Simulation summary

* Pnma MoO3 (100)/Fddd RuAl2 (001) interface: r2SCAN+rVV10 with HSE06 band edges valence-band offset (MoO3 minus RuAl2) -3.40 eV, conduction-band offset (MoO3 minus RuAl2) -0.79 eV
* I-42d CuAlTe2 (110)/I-42d CuInSe2 (110) interface, fit 3: r2SCAN+rVV10 with HSE06 band edges (remark: this method missed its lab check) valence-band offset (CuAlTe2 minus CuInSe2) 0.16 eV, conduction-band offset (CuAlTe2 minus CuInSe2) 1.53 eV
* R-3m NaInSe2 (10-14)/F-43m ZnSe (110) interface: r2SCAN+rVV10 with HSE06 band edges valence-band offset (NaInSe2 minus ZnSe) -0.48 eV, conduction-band offset (NaInSe2 minus ZnSe) -1.04 eV
* Fd-3m Si (100)/I4/mmm Sr4As2O (001) interface: r2SCAN+rVV10 with HSE06 band edges valence-band offset (Si minus Sr4As2O) 0.31 eV, conduction-band offset (Si minus Sr4As2O) -0.32 eV